splitting of chemisorbed HCl into chlorine and hydrogen adatoms on Mo(321) pre-covered by chlorine at 7.2 atoms/nm², surface cell area 1.11 nm² by harmonic transition-state theory on r²SCAN+rVV10//rev-vdW-DF2 (remark: the same calculation in rev-vdW-DF2 missed its lab check on clean surfaces' barriers; the saddle has no imaginary mode on a rigid slab; any barrier to entering the layer is left out; the saddle is mainly another motion than the bond's breaking) → log10(s_r) at 300 °C, with s_r the reactive sticking coefficient without blocking by the layer -0.1
RhF6* → RhF5* + F* on Rh(111) precovered with 9.9 Si/nm², surface cell area 1.01 nm² by harmonic transition-state theory on optB88-vdW//rev-vdW-DF2 (remark: the same calculation in rev-vdW-DF2 missed its lab check on clean surfaces' barriers; may be too fast, as any rise to the separated fragments isn't counted; further bonds break past the saddle) → log10 of the reaction probability per incident gas molecule at 300 °C 0.0
the reaction HCl* → Cl* + H* on Ru(0001) precovered with 6.9 Cl per nm², 1.02 nm² cell by harmonic transition-state theory on optB88-vdW//rev-vdW-DF2 (remark: the same calculation in rev-vdW-DF2 missed its lab check on clean surfaces' barriers; any barrier to entering the layer is left out; the saddle is mainly another motion than the bond's breaking) → log10(s_r) at 300 °C, with s_r the reactive sticking coefficient without blocking by the layer -2.4
the reaction H2O2* → 2 OH* on Ir(111) precovered with 1.9 hfac per nm², 1.61 nm² cell, hfac: hexafluoroacetylacetonate by harmonic transition-state theory on RPBE//rev-vdW-DF2 (remark: the saddle has no imaginary mode on a rigid slab; any barrier to entering the layer is left out; the saddle is mainly another motion than the bond's breaking) → log10(s_r) at 300 °C, with s_r the reactive sticking coefficient without blocking by the layer -8.1